| crystal | symmetry | method | E_form [eV/atom] |
|---|---|---|---|
| Ti2ZrC3 | I4/mmm | LDA | -0.85 |
| W2AlN | P63/mmc | PET-OMAD-S (machine-learned potential) | -0.11 |